Simulation summary

DD-PBE0 on HSE06 geometries run on hexagonal La2O3 [P-3m1], Ge on La's site, charge -2, spin 1/2, about C1 symmetry (remark: this charge is never the stable one) finished: spin population summed over all Ge atoms = 0.49 electrons, spin population summed over all La atoms = 0.16 electrons, spin population summed over all O atoms = 0.35 electrons
DD-PBE0 on HSE06 geometries run on zinc-blende SiGe [F-43m], Ni on Si's site, an ordered alloy, charge -2, spin 1, about C3v symmetry finished: spin population summed over all Ge atoms = 0.60 electrons, spin population summed over all Ni atoms = 0.96 electrons, spin population summed over all Si atoms = 0.43 electrons
r²SCAN on HSE06 geometries run on alpha-quartz GeO2 [P3121], Hf on Ge's site, charge +1, spin 1/2, about C1 symmetry finished: spin population summed over all Ge atoms = -0.02 electrons, spin population summed over all Hf atoms = -0.02 electrons, spin population summed over all O atoms = 1.04 electrons
PBEsol on HSE06 geometries run on α-quartz SiO2 [P3221], Ge on Si's site next to interstitial Na, charge 0, spin 1/2, about C1 symmetry (remark: this charge is never the stable one) finished: spin population summed over all Ge atoms = 0.47 electrons, spin population summed over all Na atoms = 0.00 electrons, spin population summed over all O atoms = 0.51 electrons, spin population summed over all Si atoms = 0.02 electrons
HSE06 hybrid DFT run on Ge, S-vacancy complex (S_{Ge}–Va_{Ge}), experimental lattice parameters, q = +1, S = 1/2, approximately Cs symmetry (remark: probably depends on the cell's size; sensitive to the k-mesh) finished: spin population summed over all Ge atoms = 0.99 electrons, spin population summed over all S atoms = 0.01 electrons
DD-PBE0 on HSE06 geometries run on monoclinic ZrO2 [P21/c], Ge on Zr's site next to Hf on Zr's site, charge -1, spin 1/2, about C1 symmetry (remark: this charge is never the stable one) finished: spin population summed over all Ge atoms = 0.48 electrons, spin population summed over all Hf atoms = 0.00 electrons, spin population summed over all O atoms = 0.47 electrons, spin population summed over all Zr atoms = 0.05 electrons